{"compound": "Al3YO6", "space_group": "R3, rhombohedral", "system": "+0.75% axial strain in the [0001] direction", "method": "DFT (PBEsol)", "static k value": 14.0}
{"compound": "AlSr2O3H", "space_group": "I4mm, tetragonal", "system": "under biaxial strain of -1.5% in the (110) plane", "method": "DFT (r2SCAN)", "static k value": 10.8}
{"compound": "CsRbLi2Se2", "space_group": "P4mm", "method": "r²SCAN+D3(BJ)-ATM", "static k value": 8.1}
{"compound": "Mo2YLaN6", "space_group": "Amm2, orthorhombic", "method": "DFT (r2SCAN)", "static k value": 25.5}
{"compound": "Ga3TlO4Cl4", "space_group": "Fmm2, orthorhombic", "method": "r²SCAN+D4", "static k value": 12.0}
{"compound": "Zn2Sb2O7", "space_group": "C2/m, monoclinic", "method": "DFT (r2SCAN)", "static k value": 10.2}
{"compound": "AgCuAl2O4", "space_group": "P-6m2", "method": "DFT (r2SCAN)", "static k value": 9.6}
{"compound": "cubic CaSiO3 perovskite", "space_group": "Pm-3m", "method": "DFT (PBEsol)", "static k value": 21.0, "expt.": "CaSiO3 (wollastonite, P-1): static permittivity = 6 (at 10 kHz)"}
{"compound": "YScCu2O2Te2", "space_group": "P4mm", "system": "on the lattice of YScCu2O2Se2", "method": "DFT (r2SCAN)", "static k value": 17.5}
{"compound": "ZnCdMg2Se3S", "space_group": "Cm, monoclinic", "method": "DFT (r2SCAN)", "static k value": 8.0}
{"compound": "ordered Mg0.4Cd0.6S", "space_group": "Imm2, orthorhombic", "system": "+2% equibiaxial strain in (100), other strain components zero", "method": "DFT (r2SCAN)", "static k value": 8.2}
{"compound": "BeZn2S3", "space_group": "Imm2", "method": "BLYP+U", "static k value": 9.2}
{"compound": "CaTlNaS2", "space_group": "C2/m, monoclinic", "method": "DFT (r2SCAN)", "static k value": 14.8}
{"compound": "CdCa3O4", "space_group": "Pmmm, orthorhombic", "method": "DFT (r2SCAN)", "static k value": 14.8}
{"compound": "In2AlGaP3As", "space_group": "Cm", "system": "-1% biaxial strain in the (010) plane", "method": "DFT (PBEsol)", "remark": "doubtful", "static k value": 13.3}
{"compound": "WLu3Y3O12", "space_group": "R3, rhombohedral", "method": "DFT (r2SCAN)", "static k value": 23.2}
{"compound": "Ga5InP6", "space_group": "Pmm2, orthorhombic", "method": "DFT (PBEsol)", "static k value": 13.0}
{"compound": "BiSAt", "space_group": "P2_1/m, monoclinic", "method": "DFT (r2SCAN)", "static k value": 28.1}
{"compound": "MgSe", "space_group": "P4_2/mnm, tetragonal", "system": "under biaxial strain of +0.8% in the (100) plane", "method": "PBEsol+D4", "static k value": 7.3}
{"compound": "Be2Zn2SeTe3", "space_group": "Cm", "method": "DFT (PBEsol)", "static k value": 10.1}
{"compound": "GaInLi2S3Se", "space_group": "P1, triclinic", "method": "DFT (r2SCAN)", "static k value": 7.7}
{"compound": "LiLuS2", "space_group": "P-3m1", "method": "DFT (PBEsol)", "static k value": 18.7}
{"compound": "monoclinic NbAlO4", "space_group": "C2/m, monoclinic", "method": "DFT (r2SCAN)", "static k value": 12.4, "expt.": "static permittivity = 12 (ceramic, microwave frequency)"}
{"compound": "CdRbSbBr2Cl4", "space_group": "C2, monoclinic", "method": "DFT (r2SCAN)", "static k value": 12.0}